Relaxed structures from a DFT study of a free-standing (-111) film of 5 cation layers cut from monoclinic (P21/c) HfO2; with 1 HCl taken up on each face per 44 Å² cell

They can include metastable forms, forms that only their symmetry keeps from distorting, and reference structures, such as a clean host or a free molecule. Many lattices were held, and may come from another functional. Learned potentials proposed many of the starting structures, and made any amorphous part.

A film (2 Cl, 2 H, 20 Hf and 40 O atoms), relaxed in r2SCAN+rVV10:
64
Lattice="6.6928 0 0 3.2212 6.5086 0 0 0 31.1" pbc="T T F"
Cl 5.558 6.088 6.977
H 8.088 4.869 7.071
O 8.386 4.331 7.814
O 5.484 3.419 8.431
O 0.055 0.061 8.646
O 3.315 2.287 8.75
Hf 3.606 4.419 8.799
Hf 5.309 1.476 9.146
Hf 2.033 0.784 9.225
O 7.227 6.421 9.441
Hf 6.998 4.389 9.454
O 7.313 2.245 9.824
O 5.065 5.295 10.055
O 2.341 4.392 10.349
O 5.12 1.905 11.067
O 2.335 1.088 11.397
O 6.841 4.189 11.607
Hf 7.079 2.003 11.936
O 3.385 6.478 12.044
Hf 5.337 5.59 12.185
Hf 8.805 4.918 12.339
O 4.041 4.037 12.523
Hf 3.823 2.009 12.644
O 7.303 6.334 12.928
O 1.866 2.914 13.146
O 5.771 2.117 13.516
O 5.13 6.021 14.174
O 9.038 5.199 14.544
O 3.601 1.795 14.77
Hf 7.068 6.114 15.066
O 6.865 4.091 15.21
Hf 2.108 3.207 15.344
Hf 5.576 2.528 15.502
O 7.506 1.647 15.628
Hf 3.843 6.13 15.756
O 4.083 3.942 16.085
O 5.34 0.526 16.277
O 5.773 6.254 16.642
O 1.916 3.571 17.337
O 5.818 2.795 17.694
O 3.613 5.901 17.896
Hf 3.854 3.716 18.215
O 3.654 1.702 18.413
Hf 5.591 0.792 18.467
Hf 2.357 0.118 18.644
O 7.504 5.746 18.71
Hf 7.296 3.724 18.917
O 0.873 1.528 19.241
O 5.35 4.628 19.433
O 2.534 3.964 19.786
O 5.426 1.12 20.469
O 2.577 0.343 20.81
O 7.08 3.431 21.035
Hf 0.686 1.279 21.399
O 4.307 3.302 21.725
Hf 2.367 4.194 21.746
Hf 5.657 4.862 21.679
O 3.727 5.78 21.79
Hf 4.111 1.273 21.966
O 7.596 5.666 22.217
O 2.195 2.214 22.483
O 5.951 1.473 23.013
H 6.031 2.264 23.576
Cl 5.613 4.511 24.123
